Simulation summary

Formula & System & Functional & Remark & Result \\
\hline
aqueous cleavage of the Si-O bond of Si(OH)2-O in the ring Si(OH)2O(SiH2O)3 (a cluster model of SiO2) by acid hydrolysis with H3O⁺ & explicit solvation by 3 further H2O, 1 mol dm⁻³ etchant, by an associative mechanism & ωB97M-V/SMD//B3LYP-D4 & this method missed its lab check; probably too high, as the hydronium must stay beside the bond & Gibbs energy barrier at 25 °C (largest rise from the reactants or any minimum reached first) 88.9 kJ/mol; log10 of the Eyring rate per bond in s⁻¹ (25 °C, 1 mol/L of etchant) -2.8; log10 of the second-order Eyring rate constant per bond in L mol⁻¹ s⁻¹ (25 °C, dilute limit) -2.8 \\
wet-etch reaction in which aqueous HF2⁻ breaks the Si-Si bond of silicon modeled as a Si(OH)3-SiH3 cluster & 3 added explicit waters, c(etchant) = 1 mol/L, associative path instead of the lowest path located & PBE0-D3(BJ)/SMD//B3LYP-D4 & this method missed its lab check & Gibbs energy barrier at 25 °C (largest rise from the reactants or any minimum reached first) 59.1 kJ/mol \\
the aqueous oxidation of the Si-H bond of SiHF2-H by peracetic acid & 3 further explicit waters, etchant at 1 mol/L, multistep oxidation & PBE0-D3(BJ)/SMD//B3LYP-D4 & this method missed its lab check & Gibbs energy barrier at 25 °C (largest rise from the reactants or any minimum reached first) 58.8 kJ/mol; log10 of the Eyring rate per bond in s⁻¹ (25 °C, 1 mol/L of etchant) 2.5 \\
HF attack on a Si(OH)3-OSiH3 cluster representing SiO2 with Si–O bond rupture in aqueous medium & explicit solvation by 4 further H2O, 1 mol dm⁻³ etchant, by an associative mechanism & ωB97M-V/C-PCM//B3LYP-D4 & this method missed its lab check & Gibbs energy barrier at 25 °C (largest rise from the reactants or any minimum reached first) 69.6 kJ/mol; log10 of the Eyring rate per bond in s⁻¹ (25 °C, 1 mol/L of etchant) 0.6 \\
the aqueous oxidation of the Si-H bond of Si(SiH3)3-H (a cluster model of silicon) by HOCl & 3 further explicit waters, etchant at 1 mol/L, one-step oxidation & PBE0-D3(BJ)/SMD//B3LYP-D4 & this method missed its lab check; B3LYP-D4 and ωB97M-V disagree, so the saddle may be misplaced & Gibbs energy barrier at 25 °C (largest rise from the reactants or any minimum reached first) 110.0 kJ/mol; log10 of the Eyring rate per bond in s⁻¹ (25 °C, 1 mol/L of etchant) -6.5 \\
aqueous cleavage of the Si-Si bond of Si(OH)-Si under the dimer of a nine-atom cage cut from Si(100) and capped with H (a cluster model of silicon) by water & alt. to lowest path found, associative mechanism, pure H₂O, 3 additional explicit H₂O & r2SCAN-D4/SMD//B3LYP-D4 & this method missed its lab check & Gibbs energy barrier at 25 °C (largest rise from the reactants or any minimum reached first) 86.5 kJ/mol \\
the aqueous cleavage of the Si-O bond of Si(OH)3-OSiF3 (a cluster model of SiO2) by F⁻ & 3 further explicit waters, etchant at 1 mol/L, associative path & LC-ωPBE-D3(BJ)/SMD//B3LYP-D4 & this method missed its lab check & Gibbs energy barrier at 25 °C (largest rise from the reactants or any minimum reached first) 34.9 kJ/mol; log10 of the Eyring rate per bond in s⁻¹ (25 °C, 1 mol/L of etchant) 6.7 \\
the aqueous cleavage of the Si-C bond of Si(CH2SiH3)(OH)2-CH2SiH3 (a cluster model of SiC or SiCO) by HF2⁻ & 3 further explicit waters, etchant at 1 mol/L, an alternative to the lowest path found, dissociative path & ωB97M-V/C-PCM//B3LYP-D4 & this method missed its lab check; rough, as a constrained structure stands in for a saddle & Gibbs energy barrier at 25 °C (largest rise from the reactants or any minimum reached first) 176.5 kJ/mol \\
HF attack on a SiH2(OH)-SnH3 cluster representing SiGeSn with Si–Sn bond rupture in aqueous medium & explicit solvation by 3 further H2O, 1 mol dm⁻³ etchant, by an associative mechanism & DLPNO-CCSD(T)/CBS//B3LYP-D4 plus ωB97M-V/SMD solvation & this method missed its lab check & Gibbs energy barrier at 25 °C (largest rise from the reactants or any minimum reached first) 71.0 kJ/mol; log10 of the Eyring rate per bond in s⁻¹ (25 °C, 1 mol/L of etchant) 0.4 \\
Si-N cleavage reaction in silicon nitride wet etching by aqueous HF2⁻ (model cluster SiF3-N(SiH3)2) & 3 added explicit waters, c(etchant) = 1 mol/L, associative path instead of the lowest path located & PBE0-D3(BJ)/SMD//B3LYP-D4 & this method missed its lab check; rough, as a constrained structure stands in for a saddle; ωB97M-V's Si-N barriers are far below those from measured etch rates & Gibbs energy barrier at 25 °C (largest rise from the reactants or any minimum reached first) 41.7 kJ/mol \\
the aqueous cleavage of the Si-N bond of Si(NH2)3-NHBH2 (a cluster model of SiBN) by water & 3 further explicit waters, in pure water, associative path & ωB97M-V/C-PCM//B3LYP-D4 & this method missed its lab check; probably overstates the barrier, as another protonated group would leave first; ωB97M-V's Si-N barriers are far below those from measured etch rates & Gibbs energy barrier at 25 °C (largest rise from the reactants or any minimum reached first, even off the path) 97.8 kJ/mol; log10 of the Eyring rate per bond in s⁻¹ (25 °C, in pure water) -4.3 \\
peracetic acid oxidation of the Si–H bond of the Si model cluster SiH2(SiH3)–H in aqueous solution & 3 extra explicit H2O, [etchant] = 1 M, multistep oxidation pathway & r2SCAN-D4/SMD//B3LYP-D4 & this method missed its lab check & Gibbs energy barrier at 25 °C (largest rise from the reactants or any minimum reached first) 117.6 kJ/mol; log10 of the Eyring rate per bond in s⁻¹ (25 °C, 1 mol/L of etchant) -7.8 \\
cleavage of the Ti–O bond by aqueous H2PO4⁻ in the Ti(OH)3-OTi(OH)3 cluster model of TiO2 & 3 further explicit waters, etchant at 1 mol/L, a second alternative to the lowest path found, a path on which the metal first binds the new group & PBE0-D3(BJ)/SMD//B3LYP-D4 & this method missed its lab check; the metal has fewer neighbors than in many solids, so may react far more easily than its film; the metal may hold too few waters; ωB97M-V's barriers on metals are below measured ones; forms with a further bridge, which can be much lower, were left out & Gibbs energy barrier at 25 °C (largest rise from the reactants or any minimum reached first) 55.2 kJ/mol \\
the aqueous cleavage of the Si-O bond of Si(OH)2-O in the ring Si(OH)2O(SiH2O)2 (a cluster model of strained SiO2) by HF with H3O⁺ & 3 further explicit waters, etchant at 1 mol/L, its parts already together, associative path & PBE0-D3(BJ)/SMD//B3LYP-D4 & this method missed its lab check & Gibbs energy barrier at 25 °C (largest rise from the reactants or any minimum reached first) 65.1 kJ/mol; log10 of the Eyring rate per bond in s⁻¹ (25 °C, 1 mol/L of preassociated etchant) 1.4 \\
the aqueous cleavage of the Si-Si bond of SiH(OSiH3)2-SiH3 (a cluster model of silicon's native oxide) by HF2⁻ & 3 further explicit waters, etchant at 1 mol/L, associative path & PBE0-D3(BJ)/SMD//B3LYP-D4 & this method missed its lab check; rough, as its top isn't a saddle & Gibbs energy barrier at 25 °C (largest rise from the reactants or any minimum reached first) 66.1 kJ/mol; log10 of the Eyring rate per bond in s⁻¹ (25 °C, 1 mol/L of etchant) 1.2 \\
cleavage of the Mo–O bond by aqueous HF2⁻ in the MoO2(OH)-OMoO2OH cluster model of MoO3 & explicit solvation by 3 further H2O, 1 mol dm⁻³ etchant, mechanism in which the metal first coordinates the new ligand & ωB97M-V/SMD//B3LYP-D4 & this method missed its lab check; rough, as its top isn't a saddle; the metal has fewer neighbors than in many solids, so may react far more easily than its film; the metal may hold too few waters; ωB97M-V's barriers on metals are below measured ones; forms with a further bridge, which can be much lower, were left out & Gibbs energy barrier at 25 °C (largest rise from the reactants or any minimum reached first) 42.3 kJ/mol; log10 of the Eyring rate per bond in s⁻¹ (25 °C, 1 mol/L of etchant) 5.4 \\
the aqueous oxidation of the Si-H bond of Si(GeH3)(SiH3)(OH)-H (a cluster model of SiGe) by H2O2 & 3 further explicit waters, etchant at 1 mol/L, multistep oxidation & r2SCAN-D4/SMD//B3LYP-D4 & this method missed its lab check & Gibbs energy barrier at 25 °C (largest rise from the reactants or any minimum reached first) 70.3 kJ/mol; log10 of the Eyring rate per bond in s⁻¹ (25 °C, 1 mol/L of etchant) 0.5 \\
the aqueous cleavage of the Si-C bond of Si(OH)3-C(SiH3)3 (a cluster model of SiC or SiCO) by F⁻ & 3 further explicit waters, etchant at 1 mol/L, an alternative to the lowest path found, associative path & r2SCAN-D4/SMD//B3LYP-D4 & this method missed its lab check & Gibbs energy barrier at 25 °C (largest rise from the reactants or any minimum reached first) 73.4 kJ/mol \\
HF attack on a Si(OH)3-SnH3 cluster representing SiGeSn with Si–Sn bond rupture in aqueous medium & explicit solvation by 3 further H2O, 1 mol dm⁻³ etchant, by an associative mechanism & PBE0-D3(BJ)/SMD//B3LYP-D4 & this method missed its lab check & Gibbs energy barrier at 25 °C (largest rise from the reactants or any minimum reached first) 55.1 kJ/mol; log10 of the Eyring rate per bond in s⁻¹ (25 °C, 1 mol/L of etchant) 3.1 \\
aqueous cleavage of the Si-N bond of Si(NH2)3-NH2 (a cluster model of silicon nitride) by water (helped by NH4⁺) & explicit solvation by 3 further H2O, 1 mol dm⁻³ etchant, by an associative mechanism & PBE0-D3(BJ)/SMD//B3LYP-D4 & this method missed its lab check; ωB97M-V's Si-N barriers are far below those from measured etch rates & Gibbs energy barrier at 25 °C (largest rise from the reactants or any minimum reached first) 41.5 kJ/mol; log10 of the Eyring rate per bond in s⁻¹ (25 °C, 1 mol/L of etchant) 5.5 \\
HCl attack on a WO2(OH)-OWO2OH cluster representing WO3 with W–O bond rupture in aqueous medium & route starting with metal binding of the new group, in 1 M pre-associated etchant with 3 extra explicit solvent waters & ωB97M-V/SMD//B3LYP-D4 & this method missed its lab check; rough, as its top isn't a saddle; the metal has fewer neighbors than in many solids, so may react far more easily than its film; the metal may hold too few waters; ωB97M-V's barriers on metals are below measured ones; forms with a further bridge, which can be much lower, were left out & Gibbs energy barrier at 25 °C (largest rise from the reactants or any minimum reached first) 56.7 kJ/mol; log10 of the Eyring rate per bond in s⁻¹ (25 °C, 1 mol/L of preassociated etchant) 2.9 \\
Si(GeH3)(SiH3)(OH)-H + HF (Si-H cleavage in water, SiGe cluster model) & explicit solvation by 3 further H2O, 1 mol dm⁻³ etchant, by an associative mechanism & ωB97M-V/SMD//B3LYP-D4 & this method missed its lab check & Gibbs energy barrier at 25 °C (largest rise from the reactants or any minimum reached first) 68.0 kJ/mol; log10 of the Eyring rate per bond in s⁻¹ (25 °C, 1 mol/L of etchant) 0.9; log10 of the second-order Eyring rate constant per bond in L mol⁻¹ s⁻¹ (25 °C, dilute limit) 0.9 \\
aqueous oxidation of the Si-Si bond of Si(OSiH3)(SiH3)(OH)-SiH3 (a cluster model of silicon with oxygen) by H2O2 & 3 additional explicit water molecules, 1 M etchant, stepwise oxidation, alternative to the lowest pathway found & PBE0-D3(BJ)/SMD//B3LYP-D4 & this method missed its lab check & Gibbs energy barrier at 25 °C (largest rise from the reactants or any minimum reached first) 91.5 kJ/mol \\
two-HF pathway for Ga–O cleavage in the Ga(OH)2(H2O)-OGa(OH)2(H2O) model of Ga2O3 in aqueous solution & route starting with metal binding of the new group, in 1 M pre-associated etchant with 3 extra explicit solvent waters & ωB97M-V/SMD//B3LYP-D4 & this method missed its lab check; the metal has fewer neighbors than in many solids, so may react far more easily than its film; the metal may hold too few waters; ωB97M-V's barriers on metals are below measured ones; forms with a further bridge, which can be much lower, were left out & Gibbs energy barrier at 25 °C (largest rise from the reactants or any minimum reached first) 48.4 kJ/mol; log10 of the Eyring rate per bond in s⁻¹ (25 °C, 1 mol/L of preassociated etchant) 4.3 \\
aqueous cleavage of the Si-Ge bond of SiH-Ge at a corner of a ten-atom cage cut from silicon and capped with H, as on a (111) face, with Si elsewhere (a cluster model of SiGe) by OH⁻ & 1 M etchant, +3 explicit H2O, direct reaction, no adduct formed & LC-ωPBE-D3(BJ)/SMD//B3LYP-D4 & this method missed its lab check; ωB97M-V's barriers for Ge and SiGe are far above those from measured etch rates & Gibbs energy barrier at 25 °C (largest rise from the reactants or any minimum reached first) 62.5 kJ/mol; log10 of the Eyring rate per bond in s⁻¹ (25 °C, 1 mol/L of etchant) 1.9 \\
F⁻ attack on a Si(OSiH3)2(OH)-OSiH3 cluster representing SiO2 with Si–O bond rupture in aqueous medium & explicit solvation by 3 further H2O, 1 mol dm⁻³ etchant, by an associative mechanism & r2SCAN-D4/SMD//B3LYP-D4 & this method missed its lab check & Gibbs energy barrier at 25 °C (largest rise from the reactants or any minimum reached first) 64.8 kJ/mol; log10 of the Eyring rate per bond in s⁻¹ (25 °C, 1 mol/L of etchant) 1.4 \\
the aqueous cleavage of the Hf-O bond of Hf(OH)3-OTi(OH)3 (a cluster model of doped or mixed HfO2) by HF & 3 further explicit waters, etchant at 1 mol/L, a path on which the metal first binds the new group & ωB97M-V/SMD//B3LYP-D4 & this method missed its lab check; the metal has fewer neighbors than in many solids, so may react far more easily than its film; the metal may hold too few waters; ωB97M-V's barriers on metals are below measured ones; forms with a further bridge, which can be much lower, were left out & Gibbs energy barrier at 25 °C (largest rise from the reactants or any minimum reached first) 70.0 kJ/mol; log10 of the Eyring rate per bond in s⁻¹ (25 °C, 1 mol/L of etchant) 0.5 \\
the aqueous cleavage of the Ge-Si bond of GeH(SiH3)(OH)-SiH3 (a cluster model of SiGe) by water & 3 further explicit waters, in pure water, a second alternative to the lowest path found, direct path with no adduct & LC-ωPBE-D3(BJ)/SMD//B3LYP-D4 & this method missed its lab check; ωB97M-V's barriers for Ge and SiGe are far above those from measured etch rates & Gibbs energy barrier at 25 °C (largest rise from the reactants or any minimum reached first) 179.2 kJ/mol \\
the aqueous cleavage of the Si-N bond of Si(NHSiH3)2F-NHSiH3 (a cluster model of silicon nitride) by H2F3⁻ & 3 further explicit waters, etchant at 1 mol/L, associative path & LC-ωPBE-D3(BJ)/SMD//B3LYP-D4 & this method missed its lab check; ωB97M-V's Si-N barriers are far below those from measured etch rates & Gibbs energy barrier at 25 °C (largest rise from the reactants or any minimum reached first) 51.3 kJ/mol; log10 of the Eyring rate per bond in s⁻¹ (25 °C, 1 mol/L of etchant) 3.8 \\
H3PO4 attack on cluster-modeled low-k organosilicate (Si(CH3)(OH)2-OSi(OH)3) in water with Si-O bond rupture & explicit solvation by 3 further H2O, 1 mol dm⁻³ etchant, by an associative mechanism & PBE0-D3(BJ)/SMD//B3LYP-D4 & this method missed its lab check & Gibbs energy barrier at 25 °C (largest rise from the reactants or any minimum reached first) 81.5 kJ/mol; log10 of the Eyring rate per bond in s⁻¹ (25 °C, 1 mol/L of etchant) -1.5 \\
aqueous cleavage of the Si-N bond of SiH-NH at a corner of the cage Si4(NH)6, whose other corners bear H (a cluster model of silicon nitride) by water & neat H₂O, 3 added explicit H₂O, direct route other than the lowest-lying one located, no intermediate adduct & ωB97M-V/C-PCM//B3LYP-D4 & this method missed its lab check; ωB97M-V's Si-N barriers are far below those from measured etch rates & Gibbs energy barrier at 25 °C (largest rise from the reactants or any minimum reached first) 85.8 kJ/mol \\
the aqueous cleavage of the Si-O bond of Si(OH)3-OAl(OH)3⁻ (a cluster model of a silicate of Al) by acid hydrolysis with H3O⁺ & 3 further explicit waters, etchant at 1 mol/L, associative path & r2SCAN-D4/SMD//B3LYP-D4 & this method missed its lab check; the metal has fewer neighbors than in many solids, so may react far more easily than its film; the metal may hold too few waters; forms with a further bridge, which can be much lower, were left out & Gibbs energy barrier at 25 °C (largest rise from the reactants or any minimum reached first) 79.1 kJ/mol; log10 of the Eyring rate per bond in s⁻¹ (25 °C, 1 mol/L of etchant) -1.1 \\